Simulation summary

Calculations on an O vacancy with added N near the interface of orthorhombic Hf0.5Zr0.5O2(100) on amorphous SiO2 (0.7 Å from interface 1, on the orthorhombic Hf0.5Zr0.5O2 side) with r2SCAN (remark: one site in one model; includes a wider rearrangement of the stack; its depth differs with its charge; the same calculation in HSE06 missed its lab check) yield a transition level above valence band of orthorhombic Hf0.5Zr0.5O2 (+4/+3) of 1.30 eV.